Within HSE06 on r2SCAN geometries, Cd on In's site at the In core of the 90° Shockley partial in InP (space group F-43m) (Burgers vector 1/6⟨112⟩, line along ⟨110⟩, glide plane (111), core structure: glide set, with the double-period reconstruction, one defect per 16.7 Å of line) (remark: the same calculation in r2SCAN missed its lab check in Si; includes the potential of a charged line, which depends on the cell) is found to have a segregation energy to the dislocation with EF at VBM + 0.82 eV, sign chosen so that positive means attraction of 0.79 eV and a segregation energy to the dislocation with EF at VBM + 1.35 eV, sign chosen so that positive means attraction of 0.01 eV.